Computed values

a regular Ge-Ge bond with added 2 H near the interface of nitrided GeO2 on Ge(001), 1.1 Å into the Ge from interface 2
functional: HISS
remark: one site in one model; one charge is only metastable; the passivant doesn't stay bonded at the defect; its depth differs with its charge; the same calculation in HSE06 missed its lab check
E_t − E_v (+4/+3), Ge: -0.20 eV
E_t − E_v (+4/+2), Ge: -1.35 eV
E_t − E_v (+3/+2), Ge: -2.51 eV